DFT results

- N2 on unpassivated, bare Rh(111), undissociated, 1.01 molecules/nm²: RPBE shortest bond from adsorbate N to surface Rh 1.94 Å